Formula & Space group & Functional & Energy of formation [eV per atom] \\
\hline
Sn$_{7}$Ir$_{3}$ & Im$\bar{3}$m & r2SCAN meta-GGA & -0.25 \\